## cubic Al$_3$InP$_4$ (space group P$\bar{4}$3m), substitutional bismuth impurity at the phosphorus site, chemically ordered alloy, growth conditions giving the lowest formation energy, Δμ(Bi) = -0.17 eV, Δμ(P) = -0.76 eV with respect to elemental Bi and P
r²SCAN with HSE06 band edges results
remark: an unsure finite-size correction; not checked against measurements
E$_{form}$ at the VBM (q = +3): 1.76 eV

## tetragonal IrO$_2$ (space group P4$_2$/mnm), vacancy-mediated migration of beryllium, substituting for Ir, as a complex with a vacant Ir site
r²SCAN results
remark: not checked against measurements; a structure wasn't relaxed in its final electronic state; a lower path may be missing; activation energies built on it missed their lab check
diffusion barrier along [1$\bar{1}$0]: 3.74 eV
upper bound on the migration barrier for three-dimensional diffusion: 4.19 eV
energy of the highest solute–vacancy exchange transition state above the lowest-energy solute–vacancy pair: 3.74 eV